Simulation summary

Co2Nb4N [Fd-3m] by r²SCAN (remark: without LO-TO splitting) => highest phonon wavenumber at q = 0 (without LO–TO splitting) 563 cm⁻¹